DFT results

| Crystal | Case | Theory | Net spin on the atom (in its Voronoi cell) [electrons] |
|---|---|---|---|
| monoclinic HfO2 | Mg-for-Hf substitution neighboring a C-for-O substitution, charge +1, spin 1/2, on the O site with 3 Hf at a mean 2.08 Å, about C1 symmetry, nucleus: Hf with 6 O at 2.03 to 2.23 Å and 1 C at 2.40 Å, 2.4 Å from the atom with the most spin | r2SCAN on HSE06 geometries | 0.044 |
| 4H-SiC | Ti-for-Si substitution neighboring a Si-on-C antisite defect, 4H polytype, charge +1, spin 1/2, on the quasi-cubic site of C and the quasi-cubic site of Si, about C3v symmetry, nucleus: Ti with 4 C at 1.97 to 2.16 Å and 4 Si at 2.49 to 2.57 Å, part of the defect, 2.49 Å from the atom with the most spin | DD-PBE0 on HSE06 geometries | 0.196 |